- UTa₅Si₃ in #21: DFT-PBE site magnetic moment (max.) 1.51 μ_B, volume magnetization μ_0M 0.00 T, Fermi-level spin polarization magnitude 0.0 %, energy of the lowest non-ferromagnetic order relative to the ferromagnetic state -1 meV per magnetic atom
- Hf₃Cu₂AuIn₃ in #119: DFT (r2SCAN) computed energy gap 0.00 eV
- KLuSe₂ in #141, non-spin-polarized: DFT (r2SCAN) ΔE_f -1.80 eV/atom
- Ba2SrAs2 in P-3m1: DFT-PBE ΔE_f -1.06 eV/atom
- Bi2Ge7Te10 in R3m: r2SCAN+rVV10 mean atomic volume 29.0 A^3/atom
- LuNi₄SnB in #216: DFT (r2SCAN) net spin moment 0.00 μ_B/atom
- LiCaSb in #62: DFT (r2SCAN) mean atomic volume 24.6 A^3/atom
- PNH2I4 in P1: optB86b-vdW computed energy gap 1.58 eV